Ir2Hf [I41/amd, No. 141] by DFT (r2SCAN) → Hf–Ir nearest-neighbor distance 2.73 Å
AlPdRuSc [P4mm, No. 99] by DFT (r2SCAN) → Sc 3d orbital occupancy per atom 1.8, centroid of the occupied Sc 3d PDOS (E_F = 0) -2.38 eV, Ru 4d orbital occupancy per atom 7.6, centroid of the occupied Ru 4d PDOS (E_F = 0) -2.23 eV, Pd 4d orbital occupancy per atom 9.3, centroid of the occupied Pd 4d PDOS (E_F = 0) -3.76 eV
K3LaAs2O8 [P21, No. 4] by r2SCAN shifted to the HSE06 gap → direct absorption onset at α = 1 μm⁻¹ 6.60 eV, calculated E_onset − E_g 0.59 eV, direct absorption onset at α = 10 μm⁻¹ 6.88 eV, α_dir(589 nm) 0.00 per μm, ideal PCE at 0.5 μm absorber thickness (direct transitions only) 0.0 %
HfLa2O5 [Pnma, No. 62] by r2SCAN shifted to the HSE06 gap → static index of refraction (electronic only) 1.94, electronic dielectric constant 3.78, optical constant n at 589 nm 1.98, Δn(λ → ∞) 0.009, 589 nm birefringence 0.009, Abbe value 42
In6Ag6La [Immm, No. 71] by DFT (r2SCAN) → plasma energy 4.81 eV, rms Fermi velocity ⟨v_F²⟩^(1/2) 8.28 ×10⁵ m/s, ρλ 18.4 ×10⁻¹⁶ Ω m², minimum plasma energy ħω_p 4.49 eV, maximum plasma energy ħω_p 5.34 eV, electrical resistivity times electron mean free path (ρ·λ) for transport along the best axis 15.0 ×10⁻¹⁶ Ω m²
AgPtHf [P4/nmm, No. 129] by DFT (r2SCAN) → bulk modulus K 153 GPa
RbK3Se2O6 [P-3, No. 147] by DFT (r2SCAN) → Se–O nearest-neighbor distance 1.70 Å, K–O nearest-neighbor distance 2.67 Å, Rb–O nearest-neighbor distance 2.93 Å
TcCl3 [C2/m] by hybrid DFT (HSE06) → calculated min. direct gap 1.82 eV